First-principles data

At the binary-encounter-Bethe (BEB) theory on G0W0 levels//ωB97X-D3(BJ) level, gaseous Hf(NH2)3(NMe2) (name: triamido(dimethylamido)hafnium) (remark: not checked against measurements) shows a total electron-impact ionization cross section at 70 eV of 22.8 Å², a total electron-impact ionization cross section at 100 eV of 22.1 Å², a total electron-impact ionization cross section at 200 eV of 17.6 Å², a total electron-impact ionization cross section at 500 eV of 10.3 Å² and a total electron-impact ionization cross section at 1000 eV of 6.24 Å².

According to r²SCAN+rVV10, the band of the symmetric Pt-O stretch of O bonded to three Pt (mixed with the Pt-O stretch of O bonded to Pt and Ru; one mode per cell) at the reacting site after the step RuO4 → RuO3* + O* on clean (111) surface of platinum (1.1 nm² supercell) (remark: the product may have lower forms) has a mean length of the stretching bonds of 2.029 Å, a Cartesian force constant between the bond's two atoms (along the bond) of 8.4 eV/Å² and a share of the named motion in the band of 66 %.

At the HSE level, a N interstitial defect (N_i) in B-Nb2O5 [C2/c, #15] (remark: a lower state may be missing; the host's gap is unsure; this method missed its lab check) shows a transition level above valence band (0/-1) of 3.07 eV, a transition level below conduction band (0/-1) of 1.01 eV, a transition level above valence band (-1/-3) of 3.75 eV and a transition level below conduction band (-1/-3) of 0.33 eV.

At the r²SCAN level, the B-Cl pair (BC–ClC) in 4H-SiC (4H, Q = -2, C–Si bonds of 1.88–1.90 Å (4 bonds) at one C site and 1.89 Å (4 bonds) at the other) shows a Bader charge of C (one atom 3.5 Å from the defect's centre) of -2.75 e, a Bader charge of Si (one atom 4.0 Å from the defect's centre) of 1.88 e, a Bader charge of C (mean over 3 atoms 4.1 Å from the defect's centre) of -2.74 e, a Bader charge of Si (one atom 4.5 Å from the defect's centre) of 2.73 e, a Bader charge of C (one atom 4.5 Å from the defect's centre) of -2.80 e and a Bader charge of C (one atom 4.7 Å from the defect's centre) of -2.74 e.